Simulation summary

a T-phase (P42/nmc) HfO₂ (112) film with 8 layers of metal ions and vacuum on both sides (indexed on a 3.6 × 3.6 × 5.2 Å cell, with 3 NH3 taken up on each face per 36 Å² cell) was studied in r²SCAN on r²SCAN+rVV10 geometries (remark: not checked against measurements), where its parent bulk phase energy with the monoclinic (P21/c) bulk set to zero equals 147.5 meV per cation.